4H-SiC, substitutional silver on the silicon site (Ag_Si), 4H polytype, charge -2, spin 1/2, on the hexagonal site of Si, about C1 symmetry, nucleus: C with 4 Si at 1.87 to 1.90 Å, 6.35 Å from the atom with the most spin / r2SCAN on HSE06 geometries / net spin within the atom's Voronoi cell 0.048 electrons